Relaxed structures from a DFT study of an As vacancy near the interface of Al2O3 on cation-terminated In0.5Ga0.5As(001)

They can include metastable forms and reference structures, such as a clean host or a free molecule. Learned potentials proposed many of the starting structures, and made any amorphous part.

A periodic cell (Al58As47Ga28H2In28O98, net moment 1 μB), relaxed in r2SCAN:
261
Lattice="11.849 0 0 0 11.7451 0 0.4268 0.5867 31.418" pbc="T T T"
In 6.542 5.654 0.025
In 0.49 0.127 0.073
Ga 9.108 3.151 0.096
O 7.897 10.616 0.135
Ga 2.682 3.337 0.254
In 11.443 6.641 0.283
In 6.155 0.089 0.46
Ga 2.936 9.197 0.868
Ga 8.997 9.303 0.862
As 4.402 4.779 1.53
As 7.665 1.845 1.67
As 10.272 4.739 1.663
As 1.7 1.699 1.839
As 7.553 7.5 1.757
As 1.564 7.514 1.853
As 10.569 10.815 1.895
As 4.443 10.667 2.018
In 0.075 3.264 3.131
In 5.95 3.316 3.099
Ga 9.049 0.41 3.239
Ga 3.133 6.132 3.206
Ga 8.909 6.113 3.257
In 6.025 9.004 3.297
In 0.113 9.174 3.349
Ga 3.031 0.391 3.414
As 1.713 4.69 4.642
As 7.661 10.586 4.634
As 4.481 1.849 4.737
As 10.334 1.894 4.731
As 7.545 4.682 4.721
As 10.326 7.617 4.687
As 4.364 7.641 4.758
As 1.703 10.619 4.839
In 6.066 0.297 6.143
In 0.131 6.184 6.139
Ga 8.989 9.126 6.14
In 11.921 0.41 6.222
Ga 3.061 3.283 6.171
Ga 8.957 3.286 6.211
In 6.01 6.196 6.216
Ga 3.05 9.133 6.254
As 10.364 4.749 7.649
As 10.324 10.61 7.618
As 7.614 1.786 7.658
As 1.677 1.902 7.691
As 4.399 4.724 7.672
As 1.683 7.647 7.677
As 7.641 7.683 7.651
As 4.441 10.626 7.651
Ga 8.988 0.327 9.109
Ga 3.054 0.376 9.076
In 6.02 3.265 9.127
Ga 3.047 6.175 9.145
Ga 9.037 6.223 9.124
In 6.024 9.145 9.114
In 11.896 9.136 9.097
In 11.954 3.385 9.239
As 1.666 10.642 10.491
As 4.395 1.822 10.59
As 10.361 1.788 10.59
As 7.648 4.747 10.567
As 4.451 7.618 10.562
As 10.411 7.638 10.649
As 7.614 10.61 10.577
As 1.631 4.942 10.778
Ga 2.905 9.026 11.894
In 6.022 0.343 12.039
Ga 2.981 3.284 12.016
Ga 9.04 3.31 12.034
Ga 8.978 9.11 11.996
In 11.93 0.279 12.054
In 6.09 6.224 12.071
In 0.302 6.664 12.486
As 4.355 10.472 13.292
As 1.669 1.809 13.49
As 7.68 1.823 13.476
As 4.464 4.668 13.472
As 10.454 4.762 13.5
As 10.351 10.478 13.498
As 7.71 7.617 13.581
In 11.867 8.657 14.73
Ga 3.052 11.941 14.729
In 6.001 9.163 14.817
Ga 9.024 0.281 14.895
In 5.988 3.131 15.011
In 11.911 3.221 15.038
Ga 9.043 6.026 15.068
Ga 3.358 5.812 15.268
As 1.526 10.533 16.044
As 4.484 1.409 16.31
As 7.464 10.758 16.287
As 4.552 7.603 16.394
As 10.39 1.589 16.485
As 7.648 4.503 16.517
As 1.727 4.639 16.554
As 10.393 7.426 16.654
Ga 2.853 9.031 17.366
Ga 8.774 9.109 17.474
Ga 3.079 2.822 17.644
In 6.473 6.412 17.8
In 0.429 0.399 17.957
Ga 8.892 2.803 18.006
O 1.539 7.959 18.16
In 6.098 0.375 18.27
In 0.422 6.194 18.32
O 7.404 8.148 18.376
O 1.624 2.039 18.582
O 7.866 1.478 18.917
O 4.353 3.301 18.93
H 9.65 3.699 19.021
O 2.794 10.035 19.039
O 8.755 10.16 19.101
O 3.404 6.002 19.489
O 4.35 0.685 19.584
Al 1.369 8.974 19.572
O 5.729 10.223 19.648
O 0.739 4.59 19.744
Al 7.235 9.283 19.744
Al 4.603 4.812 19.77
O 6.098 5.804 19.785
O 11.516 9.309 19.82
O 11.669 11.739 19.911
Al 1.166 2.916 20.052
Al 10.204 10.62 20.107
Al 4.042 10.77 20.112
O 11.803 6.928 20.463
Al 4.402 2.225 20.57
Al 8.038 1.458 20.738
O 11.485 2.475 20.814
O 6.301 2.188 20.887
O 2.296 8.307 20.924
Al 3.127 6.795 20.97
O 9.601 0.47 21.098
O 2.621 2.911 21.069
Al 0.49 5.479 21.234
O 7.219 8.196 21.181
Al 11.028 8.319 21.326
O 4.778 4.005 21.362
Al 6.225 6.697 21.35
O 9.611 9.517 21.39
O 8.594 3.078 21.492
Al 11.455 0.812 21.599
O 3.207 10.606 21.769
Al 10.322 3.263 21.94
Al 6.738 3.673 21.899
O 7.373 11.909 21.911
O 2.154 5.643 21.967
O 4.576 6.916 21.968
O 4.333 1.178 22.163
O 10.989 4.888 22.222
O 6.956 5.424 22.349
O 1.273 0.907 22.37
Al 3.098 4.062 22.421
Al 2.183 9.231 22.449
O 9.921 7.373 22.461
Al 8.52 8.537 22.484
O 0.365 9.029 22.508
Al 6.014 1.069 22.606
Al 9.011 11.479 22.797
Al 2.896 12.088 22.807
O 10.895 11.419 23
O 11.037 2.314 23.257
O 6.55 2.68 23.348
Al 10.311 6.009 23.478
O 1.632 3.732 23.594
O 2.907 8.086 23.618
O 4.186 4.738 23.683
O 8.582 9.949 23.655
Al 1.059 2.045 23.777
Al 3.831 6.545 23.787
O 7.627 7.675 23.822
Al 11.834 10.207 23.801
O 8.869 1.15 23.943
Al 7.305 5.973 24.035
O 1.821 10.319 24.046
O 8.979 5.162 24.232
O 2.823 1.272 24.346
O 11.779 6.344 24.434
O 6.202 12.19 24.371
Al 7.363 1.764 24.593
Al 1.21 5.089 24.721
O 5.302 6.796 24.724
Al 10.337 1.673 24.904
Al 8.198 8.93 25.088
Al 2.428 8.966 25.083
O 12.117 1.433 25.227
Al 5.06 4.651 25.236
O 6.823 4.777 25.243
O 2.656 5.928 25.239
O 11.047 9.547 25.227
O 6.377 9.535 25.382
O 9.494 7.557 25.549
Al 8.56 4.134 25.712
Al 11.426 7.758 25.698
O 10.263 3.353 25.788
Al 3.717 1.456 25.873
Al 5.419 8.147 25.881
Al 6.104 11.216 25.855
O 4.646 3.024 25.96
O 7.858 2.51 26.056
O 1.268 8.306 26.202
O 3.751 8.744 26.206
O 9.772 0.493 26.276
O 1.06 4.292 26.306
O 4.598 11.8 26.534
O 8.611 9.696 26.684
Al 10.309 10.5 26.691
Al 0.765 1.04 26.837
O 4.552 5.359 26.901
Al 2.641 5.1 27.016
O 2.419 1.485 27.117
Al 11.444 3.661 27.095
O 11.16 6.563 27.054
Al 9.395 6.65 27.058
O 6.587 7.469 27.079
O 12.122 11.166 27.06
O 6.973 12.044 27.207
O 8.737 5.043 27.253
Al 8.482 1.278 27.373
Al 2.622 8.092 27.594
Al 4.878 3.66 27.733
O 11.574 2.061 27.87
O 1.937 6.449 27.977
Al 7.642 8.841 28.029
Al 5.613 6.333 28.13
O 3.125 3.806 28.206
O 10.835 9.451 28.209
O 4.181 7.56 28.413
O 6.063 9.714 28.43
Al 5.438 12.098 28.355
O 4.937 2.088 28.466
O 8.791 2.67 28.533
O 6.28 4.618 28.479
Al 12.128 6.208 28.455
O 8.878 7.468 28.466
Al 12.231 10.407 28.619
Al 8.023 4.226 28.724
O 11.773 4.494 28.689
O 1.978 9.518 28.689
Al 3.103 1.95 28.752
O 9.262 12.057 28.829
O 3.729 11.898 29.139
Al 10.603 1.393 29.239
Al 5.207 8.57 29.431
Al 10.001 8.482 29.462
O 8.444 9.509 29.515
O 6.204 7.122 29.745
O 11.449 7.191 29.686
O 11.782 11.764 29.725
Al 3.039 10.473 29.764
Al 8.095 11.168 29.795
O 6.534 12.026 29.837
O 1.743 2.134 29.918
Al 0.661 3.541 30.026
O 8.342 4.764 30.435
O 10.911 2.679 30.568
O 4.197 9.386 30.591
H 4.152 3.284 30.7
O 1.508 4.663 31.068
O 10.47 8.836 31.179
O 2.157 10.79 31.25

A periodic cell (Al58As47Ga28H2In28O98, charge +1), relaxed in r2SCAN:
261
Lattice="11.849 0 0 0 11.7451 0 0.4268 0.5867 31.418" pbc="T T T"
In 0.479 0.13 0.05
In 6.545 5.646 0.014
Ga 9.115 3.154 0.098
O 7.895 10.616 0.128
Ga 2.672 3.335 0.237
In 11.449 6.636 0.275
In 6.157 0.092 0.449
Ga 8.999 9.304 0.848
Ga 2.934 9.202 0.859
As 4.399 4.779 1.522
As 7.665 1.846 1.667
As 10.274 4.745 1.667
As 7.553 7.499 1.745
As 1.696 1.696 1.826
As 1.564 7.516 1.848
As 10.567 10.818 1.887
As 4.443 10.673 2.01
In 0.077 3.261 3.117
In 5.949 3.32 3.083
Ga 9.05 0.414 3.228
Ga 3.133 6.135 3.19
Ga 8.904 6.118 3.247
In 6.028 9.008 3.276
In 0.111 9.177 3.332
Ga 3.032 0.399 3.398
As 1.714 4.691 4.632
As 7.663 10.589 4.626
As 4.481 1.859 4.729
As 10.335 1.897 4.726
As 7.542 4.684 4.715
As 10.321 7.626 4.68
As 4.364 7.65 4.743
As 1.703 10.625 4.823
In 6.074 0.311 6.12
In 0.119 6.177 6.113
Ga 8.992 9.137 6.129
In 11.921 0.407 6.202
Ga 3.065 3.294 6.158
Ga 8.957 3.291 6.197
In 6 6.201 6.19
Ga 3.055 9.146 6.227
As 10.359 4.753 7.645
As 1.678 7.654 7.642
As 7.639 7.68 7.632
As 4.444 10.639 7.634
As 10.332 10.614 7.622
As 7.616 1.793 7.651
As 1.671 1.912 7.675
As 4.394 4.742 7.672
Ga 3.073 0.416 9.034
Ga 8.992 0.336 9.097
In 6.021 3.277 9.106
Ga 2.996 6.179 9.114
Ga 9.025 6.224 9.112
In 11.884 9.092 9.073
In 6.049 9.163 9.074
In 11.95 3.388 9.228
As 1.626 10.687 10.445
As 4.471 7.591 10.54
As 4.396 1.841 10.58
As 10.365 1.787 10.588
As 7.638 4.755 10.563
As 10.389 7.632 10.647
As 7.616 10.62 10.569
As 1.616 4.95 10.775
Ga 3.321 9.421 11.565
In 6.068 0.406 12.015
Ga 2.984 3.304 12.006
Ga 9.028 3.306 12.019
Ga 8.98 9.128 11.99
In 11.917 0.301 12.097
In 6.113 6.218 12.113
In 0.194 6.571 12.493
As 4.427 10.55 13.356
As 1.668 1.839 13.488
As 7.688 1.841 13.498
As 4.455 4.678 13.477
As 10.413 4.721 13.541
As 10.353 10.471 13.509
As 7.736 7.623 13.586
In 11.882 8.64 14.723
Ga 3.016 11.984 14.755
Ga 9.028 0.279 14.904
In 6.037 9.133 14.853
In 5.977 3.143 15.025
In 11.912 3.215 15.076
Ga 9.033 6.026 15.103
Ga 3.346 5.817 15.278
As 1.518 10.534 16.042
As 4.487 1.409 16.318
As 7.465 10.769 16.297
As 4.546 7.604 16.403
As 10.388 1.578 16.5
As 7.638 4.506 16.534
As 1.729 4.642 16.569
As 10.406 7.431 16.653
Ga 2.855 9.045 17.373
Ga 8.785 9.117 17.479
Ga 3.082 2.82 17.658
In 6.471 6.419 17.818
In 0.432 0.395 17.979
Ga 8.892 2.799 18.023
O 1.536 7.972 18.153
In 6.098 0.374 18.296
In 0.438 6.2 18.343
O 7.41 8.156 18.371
O 1.621 2.042 18.582
O 7.867 1.475 18.922
O 4.357 3.303 18.93
H 9.653 3.708 19.02
O 2.793 10.045 19.037
O 8.759 10.167 19.098
O 3.399 6.003 19.486
O 4.346 0.689 19.581
Al 1.367 8.981 19.575
O 5.735 10.231 19.641
O 0.739 4.59 19.747
Al 7.241 9.287 19.749
Al 4.598 4.813 19.776
O 6.093 5.807 19.788
O 11.513 9.31 19.815
O 11.671 11.741 19.923
Al 1.163 2.915 20.059
Al 10.205 10.626 20.116
Al 4.042 10.774 20.118
O 11.803 6.926 20.458
Al 4.401 2.224 20.58
Al 8.036 1.456 20.75
O 11.477 2.478 20.806
O 6.298 2.185 20.887
O 2.296 8.307 20.918
Al 3.125 6.794 20.972
O 9.598 0.469 21.103
O 2.622 2.91 21.068
Al 0.487 5.477 21.241
O 7.216 8.196 21.178
Al 11.025 8.319 21.325
O 4.776 4.003 21.364
Al 6.224 6.699 21.359
O 9.607 9.513 21.384
O 8.59 3.079 21.492
Al 11.448 0.825 21.622
O 3.208 10.6 21.766
Al 10.318 3.265 21.939
Al 6.735 3.671 21.905
O 7.368 11.905 21.912
O 2.151 5.642 21.966
O 4.573 6.913 21.968
O 4.33 1.167 22.163
O 10.985 4.888 22.226
O 1.274 0.907 22.371
Al 3.094 4.061 22.425
O 6.952 5.421 22.352
Al 2.183 9.227 22.448
O 9.921 7.372 22.458
Al 8.519 8.536 22.485
O 0.365 9.03 22.502
Al 6.009 1.062 22.615
Al 9.005 11.479 22.805
Al 2.893 12.076 22.814
O 10.889 11.415 23.006
O 11.037 2.295 23.239
O 6.544 2.675 23.351
Al 10.306 6.012 23.484
O 1.629 3.732 23.592
O 2.907 8.083 23.615
O 4.185 4.734 23.684
O 8.581 9.946 23.655
Al 1.069 2.041 23.782
Al 3.832 6.543 23.793
O 7.627 7.673 23.818
Al 11.834 10.204 23.801
O 8.861 1.154 23.943
Al 7.294 5.974 24.04
O 1.825 10.32 24.039
O 8.973 5.161 24.23
O 2.822 1.271 24.347
O 11.78 6.345 24.431
O 6.198 12.186 24.375
Al 7.355 1.764 24.603
Al 1.21 5.091 24.721
O 5.309 6.793 24.719
Al 10.337 1.668 24.898
Al 8.198 8.926 25.088
Al 2.431 8.967 25.081
O 12.116 1.434 25.226
Al 5.06 4.637 25.236
O 6.822 4.768 25.244
O 2.659 5.927 25.239
O 11.047 9.543 25.225
O 6.378 9.53 25.381
O 9.494 7.551 25.544
Al 8.56 4.13 25.707
Al 11.428 7.757 25.696
O 10.263 3.349 25.774
Al 3.714 1.45 25.876
Al 5.421 8.142 25.882
Al 6.098 11.208 25.855
O 4.648 3.014 25.961
O 7.856 2.508 26.067
O 1.271 8.305 26.198
O 3.754 8.742 26.203
O 1.061 4.292 26.304
O 9.771 12.232 26.267
O 4.593 11.792 26.536
O 8.612 9.689 26.686
Al 10.309 10.495 26.691
Al 0.759 1.04 26.838
O 4.556 5.351 26.9
Al 2.643 5.098 27.016
O 11.162 6.563 27.05
O 2.415 1.483 27.117
Al 11.441 3.662 27.086
Al 9.397 6.644 27.053
O 6.591 7.462 27.077
O 12.117 11.165 27.057
O 6.967 12.04 27.203
O 8.749 5.031 27.251
Al 8.481 1.262 27.364
Al 2.62 8.091 27.591
Al 4.882 3.655 27.733
O 11.571 2.065 27.866
O 1.938 6.448 27.976
Al 7.645 8.83 28.029
Al 5.618 6.325 28.126
O 3.127 3.804 28.206
O 10.834 9.448 28.21
O 4.183 7.557 28.407
O 6.069 9.708 28.433
Al 5.432 12.095 28.352
O 4.936 2.084 28.468
O 8.835 2.656 28.54
O 6.292 4.606 28.474
Al 12.128 6.207 28.45
O 8.88 7.458 28.464
Al 12.222 10.415 28.62
Al 3.101 1.948 28.75
Al 8.038 4.211 28.72
O 11.768 4.494 28.682
O 1.971 9.518 28.687
O 9.25 12.04 28.815
O 3.725 11.896 29.14
Al 10.56 1.421 29.222
Al 5.205 8.565 29.428
Al 10.003 8.474 29.459
O 8.443 9.493 29.523
O 6.201 7.114 29.742
O 11.448 7.184 29.684
O 11.761 11.779 29.717
Al 3.034 10.47 29.758
Al 8.086 11.154 29.786
O 6.53 12.022 29.833
O 1.746 2.14 29.921
Al 0.656 3.543 30.017
O 8.345 4.754 30.434
O 10.907 2.686 30.572
O 4.192 9.383 30.588
H 4.158 3.295 30.695
O 1.498 4.666 31.066
O 10.477 8.833 31.178
O 2.15 10.791 31.246

A periodic cell (Al58As47Ga28H2In28O98, charge +2, net moment 1 μB), relaxed in r2SCAN:
261
Lattice="11.849 0 0 0 11.7451 0 0.4268 0.5867 31.418" pbc="T T T"
In 0.485 0.116 0.04
In 6.551 5.631 -0.002
Ga 9.118 3.139 0.088
O 7.894 10.604 0.132
Ga 2.667 3.323 0.226
In 11.454 6.624 0.266
In 6.155 0.079 0.445
Ga 9.001 9.294 0.84
Ga 2.942 9.189 0.855
As 4.401 4.771 1.514
As 7.668 1.832 1.664
As 10.273 4.735 1.66
As 7.555 7.485 1.735
As 1.699 1.682 1.824
As 1.568 7.502 1.843
As 10.569 10.807 1.885
As 4.443 10.664 2.013
In 0.074 3.25 3.107
In 5.952 3.311 3.074
Ga 9.051 0.403 3.228
Ga 3.137 6.121 3.187
Ga 8.907 6.108 3.241
In 6.033 8.992 3.267
In 0.118 9.163 3.324
Ga 3.031 0.389 3.401
As 1.707 4.685 4.621
As 7.654 10.583 4.618
As 4.471 1.864 4.722
As 10.328 1.897 4.72
As 7.538 4.681 4.705
As 4.357 7.648 4.735
As 10.31 7.629 4.669
As 1.695 10.619 4.819
In 6.071 0.31 6.115
In 0.118 6.176 6.108
Ga 8.986 9.137 6.135
In 11.914 0.405 6.2
Ga 3.058 3.294 6.166
Ga 8.954 3.294 6.199
In 5.998 6.196 6.186
Ga 3.051 9.14 6.229
As 7.601 1.803 7.639
As 10.348 4.769 7.633
As 1.661 7.662 7.634
As 7.626 7.682 7.622
As 10.316 10.625 7.615
As 4.43 10.65 7.62
As 1.653 1.918 7.669
As 4.376 4.756 7.665
Ga 3.061 0.422 9.036
Ga 8.981 0.35 9.101
In 6.012 3.287 9.105
Ga 2.979 6.187 9.122
Ga 9.02 6.237 9.119
In 11.866 9.1 9.076
In 6.04 9.173 9.067
In 11.945 3.405 9.229
As 1.604 10.704 10.435
As 7.624 4.771 10.548
As 4.449 7.617 10.522
As 10.345 1.819 10.577
As 4.375 1.859 10.571
As 10.376 7.646 10.646
As 7.594 10.641 10.554
As 1.588 4.978 10.774
Ga 3.298 9.441 11.565
In 6.053 0.425 12.016
Ga 2.964 3.329 12
Ga 9.017 3.335 12.028
Ga 8.957 9.147 11.986
In 11.909 0.333 12.088
In 6.103 6.246 12.089
In 0.209 6.633 12.527
As 4.399 10.58 13.348
As 4.473 4.684 13.447
As 1.64 1.882 13.486
As 7.672 1.865 13.49
As 10.384 4.782 13.527
As 10.33 10.514 13.481
As 7.703 7.656 13.559
In 11.77 8.678 14.78
In 6.028 9.174 14.843
Ga 2.989 12.016 14.751
Ga 9.005 0.3 14.9
In 5.975 3.161 15.036
In 11.824 3.225 15.058
Ga 9.053 6.123 15.122
Ga 3.394 5.839 15.246
As 1.484 10.568 16.023
As 4.506 1.385 16.307
As 7.464 10.78 16.297
As 4.538 7.641 16.396
As 10.362 1.587 16.515
As 7.654 4.529 16.515
As 1.798 4.566 16.479
As 10.436 7.424 16.711
Ga 2.864 9.129 17.356
Ga 8.799 9.106 17.453
Ga 3.091 2.754 17.658
In 6.477 6.425 17.795
In 0.417 0.393 17.984
Ga 8.874 2.818 18.04
O 1.561 8.024 18.128
In 6.115 0.356 18.305
O 7.398 8.164 18.345
In 1.175 6.045 18.514
O 1.624 2.021 18.604
O 7.863 1.472 18.929
O 4.312 3.338 18.933
H 9.623 3.717 19.049
O 2.779 10.1 19.03
O 8.753 10.162 19.085
O 3.227 5.996 19.535
O 4.366 0.709 19.583
Al 1.365 9.002 19.576
O 5.731 10.234 19.634
Al 7.239 9.28 19.731
Al 4.524 4.837 19.791
O 5.966 5.884 19.757
O 11.507 9.287 19.799
O 0.766 4.515 19.861
O 11.668 11.717 19.925
Al 1.174 2.836 20.12
Al 10.198 10.597 20.109
Al 4.043 10.794 20.122
O 11.972 6.933 20.518
Al 4.416 2.239 20.594
Al 8.033 1.452 20.754
O 11.462 2.439 20.829
O 6.301 2.218 20.886
O 2.35 8.367 20.909
O 9.589 0.445 21.108
O 2.636 2.867 21.11
Al 3.083 6.823 21.067
O 7.216 8.19 21.163
Al 0.486 5.454 21.319
Al 11.061 8.293 21.316
O 4.745 4.027 21.363
Al 6.21 6.707 21.352
O 9.622 9.483 21.373
O 8.593 3.066 21.51
Al 11.434 0.789 21.63
O 3.221 10.627 21.775
Al 6.764 3.667 21.92
O 7.357 11.913 21.917
Al 10.316 3.245 21.962
O 2.161 5.633 22.043
O 4.568 6.893 21.976
O 4.344 1.182 22.173
O 10.966 4.869 22.255
O 6.949 5.423 22.333
O 1.264 0.893 22.379
O 9.939 7.352 22.44
Al 3.101 4.037 22.458
Al 8.535 8.521 22.468
O 0.381 9.046 22.492
Al 2.195 9.256 22.459
Al 6.011 1.061 22.639
Al 8.996 11.476 22.812
Al 2.9 12.1 22.811
O 10.88 11.407 23.02
O 11.033 2.287 23.266
O 6.546 2.675 23.366
Al 10.288 6.01 23.502
O 1.622 3.715 23.606
O 2.909 8.072 23.607
O 8.582 9.935 23.641
O 4.193 4.708 23.713
Al 1.053 2.027 23.794
Al 3.826 6.52 23.826
O 7.641 7.664 23.803
Al 11.836 10.197 23.805
O 8.855 1.145 23.956
Al 7.262 5.977 24.042
O 1.827 10.31 24.054
O 8.953 5.155 24.234
O 2.821 1.266 24.353
O 11.778 6.335 24.433
O 6.194 12.185 24.39
Al 7.353 1.759 24.621
Al 1.206 5.082 24.728
O 5.331 6.797 24.701
Al 10.333 1.657 24.912
Al 8.204 8.917 25.076
Al 2.432 8.95 25.081
O 12.113 1.419 25.241
Al 5.07 4.574 25.248
O 6.818 4.753 25.246
O 2.654 5.923 25.245
O 11.048 9.53 25.226
O 6.385 9.522 25.377
O 9.499 7.536 25.535
Al 8.557 4.125 25.707
Al 11.431 7.746 25.696
O 10.26 3.34 25.783
Al 3.711 1.419 25.885
Al 5.428 8.136 25.874
Al 6.102 11.194 25.864
O 4.659 2.971 25.981
O 7.854 2.502 26.084
O 1.273 8.291 26.202
O 3.757 8.72 26.2
O 1.063 4.281 26.311
O 9.768 12.222 26.279
O 4.592 11.767 26.549
O 8.614 9.673 26.682
Al 10.309 10.482 26.691
Al 0.759 1.024 26.849
O 4.557 5.324 26.893
Al 2.644 5.082 27.022
Al 9.395 6.634 27.048
O 11.161 6.552 27.049
O 2.415 1.463 27.128
Al 11.442 3.649 27.089
O 6.59 7.449 27.073
O 12.115 11.15 27.063
O 6.966 12.029 27.213
O 8.744 5.022 27.253
Al 8.48 1.251 27.374
Al 2.621 8.074 27.588
Al 4.882 3.633 27.749
O 11.576 2.055 27.878
O 1.939 6.432 27.98
Al 7.645 8.817 28.024
Al 5.618 6.309 28.116
O 3.127 3.787 28.215
O 10.83 9.435 28.213
Al 12.127 6.194 28.447
O 4.183 7.537 28.405
O 6.068 9.696 28.431
Al 5.428 12.074 28.356
O 4.936 2.066 28.491
O 6.292 4.591 28.479
O 8.879 7.446 28.461
O 8.842 2.644 28.553
Al 12.221 10.397 28.622
Al 8.04 4.199 28.716
O 11.765 4.484 28.686
O 1.968 9.498 28.69
Al 3.102 1.928 28.756
O 9.247 12.026 28.824
O 3.72 11.879 29.149
Al 10.555 1.41 29.224
Al 5.205 8.549 29.423
Al 10 8.459 29.457
O 8.439 9.475 29.528
O 6.203 7.1 29.737
O 11.445 7.169 29.683
O 11.76 11.765 29.72
Al 3.031 10.449 29.758
Al 8.083 11.136 29.786
O 6.525 12 29.839
O 1.752 2.131 29.934
Al 0.654 3.531 30.014
O 8.346 4.742 30.434
O 10.91 2.672 30.579
O 4.194 9.365 30.588
H 4.169 3.293 30.699
O 1.49 4.653 31.073
O 10.479 8.819 31.179
O 2.15 10.771 31.25
